First-principles data

Task: estimate the r2SCAN meta-GGA result for Ba3PbV2O8 (Amm2) (remark: doubtful: the cells may differ in a second way, such as a distortion that only some of them made, so their differences needn't come from the stated change).
Answer: energy of mixing from Ba2VO4 and Pb2VO4 in the I4/mmm structure -11.18 meV/atom